DFT results

Q: What does rev-vdW-DF2//r²SCAN+rVV10 give for tricarbonyl(2,3-dimethylbutadiene)ruthenium adsorbed on hydroxylated α-Al2O3(0001), with 15.3 bridging OH per nm² (coverage 0.73 per nm², intact) (remark: not checked against measurements)?
A: The adsorption energy, defined as E(adsorbate/surface) − E(surface) − E(free adsorbate) is -0.64 eV.

Q: What does scalar-relativistic r²SCAN give for an isolated pair of neutral Ga and Kr atoms (lowest electronic state found, spin-unrestricted)?
A: The expectation value of the S² operator with the atoms 3.25 Å apart is 0.76.